{"compound": "Na4TcO5", "space_group": "I4", "method": "r²SCAN+rVV10", "remark": "doubtful: the cells may be in different spin or electronic states, so their differences needn't come from the stated change", "average DOS within approximately ±0.4 eV of the Fermi level [states/eV per atom]": 0.380}
{"compound": "NaHf2VF11", "space_group": "C2/m", "method": "r²SCAN+D3(BJ)", "maximum atom-resolved spin moment [μ_B]": 2.426}
{"compound": "Ba2PtZn2", "space_group": "C2/m", "system": "Ni at the Pt position, sublattice concentration 1/6", "method": "r²SCAN", "substitutional energy [eV]": 2.0}
{"compound": "Rh2Pt", "space_group": "I4/mmm", "method": "r²SCAN+SOC", "average DOS within approximately ±0.2 eV of the Fermi level [states/eV per atom]": 1.470, "mean carrier speed at the Fermi energy [10⁵ m/s]": 4.200}